LDA gives a neutral C interstitial in LaRu (space group P63/mmc) (32-atom cell, from the pure elements) (remark: doubtful: it includes the strain energy of another functional's geometry) a formation energy E_f of 0.67 eV.

r2SCAN gives a neutral Al monovacancy (site 3 of 3) in RuCo2Ni3Al6 (space group #107) (supercell size: 24 atoms, reference: pure elements) a formation energy E_f of 3.39 eV.

r2SCAN+rVV10 gives CrAlSe3 (space group #36) an electron effective mass of 0.78 m_0.

PBEsol gives the (001) BaSr2Pd surface (space group #63) (20.7 Å thick layer) a vacuum work function of 2.50 eV.

PBEsol gives MgCN2 (space group R-3m) a heat of formation of -0.66 eV atom⁻¹. Measurements on MgCN2 (R-3m) find a formation enthalpy of -60.3 kcal/mol (298 K).

PBEsol gives MgAgBi (space group #129) an average volume per atom of 23.1 Å3/atom.

SevenNet-l3i5 (machine-learned potential) gives MgCoZn12 (space group C2/m) a Hill shear modulus of 18.24 GPa, a polycrystalline Young's modulus (Hill) of 50.24 GPa, a polycrystalline Poisson's ratio ν (Hill average) of 0.377, a longitudinal sound speed in the polycrystalline material of 3.690 km s⁻¹, a polycrystalline transverse sound velocity of 1.638 km s⁻¹ and an elastic Debye temperature θ_D of 222.4 K.

SevenNet-0 (machine-learned potential) gives the (100) Fe5B2 surface (space group #65) (4.3 Å thick layer) a surface energy of 2.71 J/m².

r2SCAN-L gives Mo3S5Te (space group #8) a computed band gap E_g of 0.98 eV.

BEEF-vdW predicts that LaRh3In4 (space group #229) (remark: doubtful: the cell and its end members may not have kept one structure) has a RhIn–LaIn mixing energy (Pm-3m endmembers as reference) of 461.5 meV/atom.

r2SCAN+D3(BJ)-ATM gives a neutral In vacancy (site 4 of 6) in In6AlP2As5 (space group Cm) (42-atom cell, from the pure elements) a formation energy E_f of 4.54 eV.

TM gives Co substituting for Sn in rutile SnO2 (space group P42/mnm) (1 in 8) a total spin magnetic moment of the cell of 1 μ_B and a maximum local spin moment of 0.826 μ_B.

HSE06 predicts that BaAuSbTe3 (space group #11) has a computed smallest valence-to-conduction band gap at the same k-point of 0.794 eV.

HSE06 gives Ni substituting for Al (next to 2 Al and 10 Pt) in Pt5Al3 (space group Pbam) (1 in 12) an electronic density of states near the Fermi level (within about 0.4 eV) of 0.220 states/eV per atom.

r2SCAN predicts that substitutional Pt on the Ag site in AgCu4Bi (space group #216) (1-in-4 replacement) has a unit cell dimension a of 7.095 angstrom, an average nearest-neighbor distance at the 16-coordinate dopant site of 2.949 angstrom and a relative change in volume per atom of -0.987 %.

PBEsol gives substitutional Hf on the W site (site 1 of 2) in W2Ru3Ir3 (space group #187) (1-in-6 replacement) an electronic density of states near the Fermi level (within about 0.4 eV) of 0.735 states/eV per atom.

PBEsol gives the (110) Sc3PdO surface (space group #63) (12.7 Å thick layer) a vacuum work function of 3.28 eV.

HSE06 gives In8Ge2Sb4SeS (space group Amm2) a computed band gap E_g of 0.20 eV.

r2SCAN gives Nb5TiC6 (space group #12) a unit cell dimension a of 5.463 angstrom, a cell length b of 9.456 angstrom and a c-axis length of 5.458 angstrom.

PBEsol predicts that Sn substituting for Al (12-fold site) in Ir5Al6 (space group C2/m) (1 in 18) has an electronic density of states near the Fermi level (within about 0.4 eV) of 0.260 states/eV per atom.

EAM (force field) gives Pt5Cu (space group Pm) an average volume per atom of 14.5 Å3/atom.

PBEsol gives the (010) arsenopyrite-type FeAsSe surface (5.8 Å thick layer) an ionization energy of 4.83 eV.

PBEsol gives a (001) slab of Ti2MoGe2Si4 (ca. 13 Å thick, in the ordered crystal's own setting) a vacuum work function of 3.80 eV.

PBEsol+D3(BJ) predicts that the (11-20) ordered Ba0.5Sr0.5Te surface (space group #160) (4.7 Å thick layer) has an electron affinity χ of 1.77 eV.